First-principles data

Q: What does DD-RSH-CAM give for triclinic Re2S3Te in P-1?
A: The computed width of the largest electronic gap close to EF is 1.401 eV and the computed energy gap between occupied and unoccupied states is 1.401 eV.